First-principles data

Calculations on randomly distributed Ni_Si substitutional defects in nickel disilicide (NiSi2) in Fm-3m, cubic (4% of Si sites, equivalent to 2.9 per 100 total lattice sites) with PBEsol yield a typical nearest-neighbor distance d(Ni–Ni) of 3.67 Å, a typical distance d(Ni–Si) to the closest Si atom of 2.30 Å and a typical nearest-neighbor distance d(Si–Si) of 2.65 Å.
With PBEsol, we obtain for atomic site-swapping disorder in nickel monosilicide (NiSi) in Pnma, orthorhombic (degree of long-range order η = 0.50, 1 for perfect order, 0 for a random alloy) (remark: the lattice partly rebuilt itself on relaxing; a cell changed shape, which a film might not allow) a typical nearest-neighbor distance d(Ni–Ni) of 2.48 Å, a typical distance d(Ni–Si) to the closest Si atom of 2.26 Å and a typical nearest-neighbor distance d(Si–Si) of 2.50 Å.